GGA-PBEsol run on tetragonal RhSi3Th in I4mm, (100) slab, d_slab = 8.5 Å finished: γ_surf = 1.5 J m⁻²
MACE-MPA-0 (machine-learned potential) run on monoclinic Cd3O4Zn in C2/m, (010) slab, d_slab = 4.9 Å finished: γ_surf = 1.1 J m⁻²
PET-OMAD-S (machine-learned potential) run on 4H-Ag, (0001) slab, d_slab = 12.1 Å finished: γ_surf = 1.0 J m⁻²; vs experiment: Ag (Fm-3m): mean surface energy = 1.12 J/m² (polycrystal)
GGA-PBEsol run on orthorhombic CoPtSi2 in Pmn21, (100) slab, d_slab = 10.3 Å finished: γ_surf = 2.2 J m⁻²
GGA-PBE run on orthorhombic Ag2CuSn in Pmn21, (100) slab, d_slab = 4.7 Å finished: γ_surf = 0.6 J m⁻²
MACE-MPA-0 (machine-learned potential) run on Cu2GeSe3 in Cc, (010) surface, 17.6 Å film finished: γ_surf = 0.4 J m⁻²
PBE+D3(BJ) run on InGaPAs in R3m, (11-20) surface, 8.1 Å film (remark: doubtful: it includes the strain energy of another functional's geometry) finished: γ_surf = 0.7 J m⁻²
RPBE run on monoclinic O7Sc2SiTi in Cm, (010) slab, d_slab = 8.8 Å (remark: doubtful: it includes the strain energy of another functional's geometry) finished: γ_surf = 1.1 J m⁻²
GGA-PBE run on S-phase Al2CuMg, (001) slab, d_slab = 14.1 Å (remark: doubtful: it includes the strain energy of another functional's geometry) finished: γ_surf = 1.3 J m⁻²
SevenNet-0 (machine-learned potential) run on orthorhombic MoTa in Cmmm, (100) slab, d_slab = 8.0 Å finished: γ_surf = 2.8 J m⁻²
r²SCAN run on rhombohedral BrCs4P in R-3m, (11-20) slab, d_slab = 12.5 Å (remark: doubtful: it includes the strain energy of another functional's geometry) finished: γ_surf = 0.1 J m⁻²
GGA-PBE run on monoclinic AsB2N in C2/m, (010) slab, d_slab = 6.5 Å finished: γ_surf = 0.3 J m⁻²
GGA-PBEsol run on InGa2Al2Sb5 in R3m, (11-20) surface, 6.6 Å film finished: γ_surf = 0.6 J m⁻²
DFT-LDA run on β-N4Sn3, (0001) slab, d_slab = 5.2 Å (remark: doubtful: it includes the strain energy of another functional's geometry) finished: γ_surf = 1.8 J m⁻²
DFT-LDA run on orthorhombic SSeSn in Imma, (110) slab, d_slab = 5.3 Å (remark: doubtful: it includes the strain energy of another functional's geometry) finished: γ_surf = 0.4 J m⁻²
r2SCAN+rVV10 run on 2H-CuInO2, (11-20) slab, d_slab = 5.0 Å finished: γ_surf = 1.3 J m⁻²
LAK run on Cd2SSe in P3m1, (11-20) surface, 6.3 Å film (remark: doubtful: it includes the strain energy of another functional's geometry) finished: γ_surf = 0.4 J m⁻²
vdW-DF-C09 run on orthorhombic NiSi in Pnma, (001) slab, d_slab = 10.9 Å (remark: doubtful: it includes the strain energy of another functional's geometry) finished: γ_surf = 2.5 J m⁻²
GGA-PBE run on Sc4InN5 in I4/m, (100) surface, 10.8 Å film finished: γ_surf = 1.5 J m⁻²
RPBE run on rhombohedral COTi2 in R-3m, (11-20) slab, d_slab = 4.5 Å (remark: doubtful: it includes the strain energy of another functional's geometry) finished: γ_surf = 2.6 J m⁻²
PET-OMat-S (machine-learned potential) run on Nb2C in P-3m1, (10-10) surface, 10.9 Å film finished: γ_surf = 2.8 J m⁻²
GGA-PBE run on L12 MnNi3, (111) slab, d_slab = 8.2 Å finished: γ_surf = 2.0 J m⁻²
RPBE run on orthorhombic GeSiW in Cmmm, (010) slab, d_slab = 8.0 Å (remark: doubtful: it includes the strain energy of another functional's geometry) finished: γ_surf = 1.5 J m⁻²
GGA-PBEsol run on WMoSi4 in C2/m, (100) surface, 7.8 Å film finished: γ_surf = 2.7 J m⁻²